DFT results

Crystal, System, Theory, Remark, Stable charge with the Fermi level at the VBM of amorphous In2O3 [e], Stable charge with the Fermi level at the CBM of amorphous In2O3 [e]
iron on the indium site with added hydrogen near the interface of a-HfO2 on a-In2O3, "z = 3.0 Å into amorphous In2O3, with z = 0 at interface 1", HSE, one site in one model; shallow levels aren't counted; includes a wider rearrangement of the stack; a more oxidized form may be more stable, 4, 1